Computed values

Formula; Space group; System; Functional; Lowest optical phonon at the zone centre (negative if imaginary) [cm⁻¹]
ordered In0.4Ga0.6P0.6As0.4; R3m, no. 160; +1.5% biaxial strain parallel to (11-20); MACE-MPA-0+D3(BJ) (machine-learned potential); 38.38